Simulation summary

strontium aluminum iron oxide Sr₆AlFeO₂ (#225) by SevenNet-l3i5 (machine-learned potential) (remark: doubtful: the cell and its end members may not have kept one structure) => energy of mixing from Sr3AlO and Sr3FeO in the Pm-3m structure 1.871 meV/atom